First-principles data

| formula | space group | system | method | RPBE E_ads(N2, molecular) [eV] |
|---|---|---|---|---|
| Ti2AlSi3(001) | Amm2, no. 38 | - | RPBE | -0.23 |
| Ca2Cu3AlGe4 | P-4m2 | (112) surface | RPBE | -0.12 |